Simulation summary

SevenNet-l3i5 (machine-learned potential) predicts that yttrium oxide (space group No. 56) has a total energy with respect to the P42/mcm structure of -168.5 meV atom⁻¹.